DFT results

Formula & Space group & Case & Functional & Remark & Defect formation energy [eV] \\
\hline
Ti2MnPt2PdAl2 & P-4m2 & neutral Pt vacancy (next to 4 Al, 4 Mn and 4 Ti), 32-atom cell, from the pure elements & BEEF-vdW & doubtful: it includes the strain energy of another functional's geometry & 2.44 \\